Compound & System & Functional & Remark & Barrier toward the tetragonal phase [meV per formula unit] \\
\hline
polar orthorhombic (Pca21) ZrO2 with Ba on 3.12% of the cation sites and compensating vacancies on 1.56% of the O sites & (001) film at 0% biaxial strain, one quasi-random Zr31BaO63 cell, uniform polarization reversal through the tetragonal structure & HSE06 on r2SCAN+rVV10 geometries & not checked against measurements; the reversed state isn't stable & 37.7 \\